Simulation summary

tetragonal Ni₅CdP [P4/mmm, no. 123] by OFR2 => V/N 12.0 Å^3/atom
Ba2RuFeO6 [Fm-3m], -1.5% uniaxial strain along [111] by PBEsol+DMFT => largest persistent d-electron local moment in the paramagnet 4.620 Bohr magnetons, maximum instantaneous local moment of a d shell 4.658 Bohr magnetons
HgAlBSnO6 [R3] by r2SCANh => calculated direct band gap 2.819 eV
cubic TaPt₇ [Fm3̄m, no. 225] by GFN1-xTB (tight binding) (remark: without LO-TO splitting) => top zone-centre optical mode 171 cm-1
CH3F2NOS [P-1], at 1 GPa by LDA (remark: doubtful) => orientationally averaged effective hole mass (harmonic average) 5.605 mₑ
tetragonal Gd₂Pt₄Hg₂As₃ [I4₁/amd, no. 141] by PBE+U => V/N 21.1 Å^3/atom
orthorhombic ScHfPd₄Si₂ [Amm2, no. 38] by HSE06 => density of states N(E) averaged over approximately E_F ± 0.2 eV 0.334 states/eV per atom
tetragonal La₃YIn₄ [P4/mmm, no. 123], +1.5% strain applied along the [100] axis by r2SCAN => density of states N(E) averaged over approximately E_F ± 0.2 eV 0.479 states/eV per atom, energy relative to the unstrained structure 0.655 meV atom⁻¹, tension-positive uniaxial stress 0.377 GPa
triclinic CrPtF₆ [P1̄, no. 2] by r2SCAN => VRH shear modulus G 29.55 GPa, E_VRH 73.84 GPa, maximum phonon frequency at Γ (simulation cell) 618.6 cm-1, maximum atom-resolved spin moment 2.446 Bohr magnetons, VRH Poisson's ratio 0.249, polycrystalline longitudinal sound velocity 3.800 km s⁻¹
Sr5Te4Se [C2/m] by vdW-DF2 => calculated direct band gap 2.624 eV
tetragonal LiVPt₂ [P4/mmm, no. 123] by MACE-MPA-0 (machine-learned potential) => VRH shear modulus G 64.74 GPa, E_VRH 166.9 GPa, elastic tensor component C11 263.1 GPa, elastic tensor component C12 71.99 GPa, elastic tensor component C13 100.4 GPa, elastic tensor component C33 148.1 GPa
tetragonal AuCu₂Ag [I4̄m2, no. 119] by BEEF-vdW => formation enthalpy 0.02 eV per atom
rhombohedral Sr₂BiSbO₆ [R3̄, no. 148], in the unit cell of Ca₂BiSbO₆ by PBEsol => median optical excitation energy 7.045 eV
trigonal NaScSe₂ [P3m1, no. 156] by r2SCAN => formation enthalpy -1.77 eV per atom
tetragonal Fe₅Tl [P4/mmm, no. 123] by PET-OMat-S (machine-learned potential) (remark: without LO-TO splitting) => top zone-centre optical mode 256 cm-1
rhombohedral MnInF₆ [R3̄m, no. 166] by optPBE-vdW => V/N 12.3 Å^3/atom
Mo3Se2S2Te2 [Cm], at 3 GPa by HSE06 (remark: doubtful) => conduction-band effective mass 0.55 mₑ
triclinic PdS₂Br₆ [P1̄, no. 2], pressurized to 2 GPa by r2SCAN+rVV10 => conduction-band effective mass 0.57 mₑ
monoclinic PbSn₂ZnS₄ [P2/m, no. 10] by PET-OMAD-S (machine-learned potential) => VRH shear modulus G 21.78 GPa, E_VRH 58.51 GPa, VRH Poisson's ratio 0.343, polycrystalline longitudinal sound velocity 3.900 km s⁻¹, transverse elastic wave velocity in the polycrystal 1.906 km s⁻¹, Debye temperature (elastic) 227.2 K
Cu3CS4 [I-42m], +1% uniaxial strain along [001] by r2SCAN+D3(BJ)-ATM (remark: doubtful: the average over energy may be far from the value at the Fermi level itself, and can even change the other way) => density of states N(E) averaged over approximately E_F ± 0.2 eV 0.622 states/eV per atom
Ti₂GaC MAX phase [P6₃/mmc, no. 194] by PBEsol => V/N 13.4 Å^3/atom
monoclinic B₅N₃As₂ [Cm, no. 8], biaxially strained by +1% in the (001) plane by r2SCAN => calculated direct band gap 0.635 eV
orthorhombic Cd₄MgS₄Te [Imm2, no. 44] by r2SCAN => softest optical mode frequency at q = 0 (negative if unstable) 30.61 cm-1
LaLuMn2Al6 [Fm-3m] by PBEsol => K_0 93 GPa